r2SCAN on HSE06 geometries run on wurtzite zinc oxide, missing Zn atom (v_Zn), charge -1, spin 1/2, about Cs symmetry, nucleus: Zn with 4 O at 1.96 to 1.98 Å, 4.82 Å from the atom with the most spin, mean of 2 alike (remark: the sign means little, as η is near 1) finished: ⁶⁷Zn quadrupolar coupling constant CQ = 2.18 MHz